Calculated properties

According to DD-PBE0 on HSE06 geometries, the Mn-F pair (Mn_{Ga}–F_{i}) in GaN (charge +2, spin 1/2, about Cs symmetry, nucleus: Ga with 4 N at 1.93 to 2.04 Å, 3.24 Å from the atom with the most spin, mean of 2 alike) (remark: may be spin-contaminated) has a quadrupole coupling eQVzz/h of ⁶⁹Ga of 27.1 MHz and a net spin on the atom (in its Voronoi cell) of 0.004 electrons.

According to HSE06, Nb on Ga's site in beta-Ga2O3 (C2/m) (charge +1, spin 1/2, on the Ga site with 6 O at a mean 2.00 Å, about Cs symmetry, nucleus: Ga with 4 O at 1.82 to 1.90 Å, 3.38 Å from the atom with the most spin) has a quadrupole coupling eQVzz/h of ⁶⁹Ga of 21.3 MHz, a field-gradient asymmetry η of 0.09 and a net spin on the atom (in its Voronoi cell) of 0.001 electrons.

According to DD-PBE0 on HSE06 geometries, Ga on Hf's site next to N on O's site in HfZrO4 (Pc) (polar orthorhombic phase, Hf and Zr in alternate (001) planes, charge +1, spin 1/2, on the O site with 2 Hf and 1 Zr at a mean 2.11 Å, about C1 symmetry, nucleus: Ga with 4 O at 1.86 to 2.15 Å and 1 N at 1.92 Å, part of the defect, 1.92 Å from the atom with the most spin) has a quadrupole coupling eQVzz/h of ⁶⁹Ga of -43.4 MHz and a net spin on the atom (in its Voronoi cell) of -0.005 electrons.

According to PBEsol on HSE06 geometries, the Al-Ga pair (Al_{Zr}–Ga_{Zr}) in monoclinic ZrO2 (charge -1, spin 1/2, about C1 symmetry, nucleus: Ga with 4 O at 1.91 to 1.93 Å, part of the defect, 2.69 Å from the atom with the most spin) (remark: this charge is never the stable one) has a quadrupole coupling eQVzz/h of ⁶⁹Ga of 32.4 MHz and a net spin on the atom (in its Voronoi cell) of -0.002 electrons.